Simulation summary

Task: estimate the HSE06 on r2SCAN geometries result for an In atom (neighbours O at 2.07, 2.12, 2.14, 2.19 and 2.33 Å; nearest metal Ga at 3.00 Å; 2.27 Å from the defect) at an O vacancy (charge +1; the missing O was bonded to 2 In and 2 Zn; nearest metals In at 1.9 Å, In at 2.3 Å, Zn at 2.3 Å, Zn at 2.4 Å and Zn at 3.4 Å) in amorphous In-Ga-Zn oxide (In:Ga:Zn = 1:3:2) (remark: not checked against measurements; a learned potential made the glass; this method's Ga and In couplings were 30 to 70% too small in two measured radicals; the isotropic part lacks core polarization; this form is never the stable one in HSE06).
Answer: ¹¹⁵In Fermi contact hyperfine coupling 255 MHz, smallest-magnitude principal value of the ¹¹⁵In hyperfine tensor 253 MHz, principal hyperfine parameter A$_{ii}$ of ¹¹⁵In (second largest in magnitude) 254 MHz and ¹¹⁵In hyperfine interaction along the principal axis of strongest coupling 257 MHz

Q: What does scalar-relativistic Hartree-Fock give for a free pair of neutral selenium and indium atoms (lowest electronic state found, relative to the separated-atom limit) (remark: not checked against measurements)?
A: The pair potential V(r) at r = 1.4 Å is 33.17 eV, the pair potential V(r) at r = 1.5 Å is 21.50 eV, the pair potential V(r) at r = 1.6 Å is 13.56 eV, the pair potential V(r) at r = 1.8 Å is 4.461 eV, the pair potential V(r) at r = 2 Å is 0.449 eV and the pair potential V(r) at r = 2.2 Å is -1.056 eV.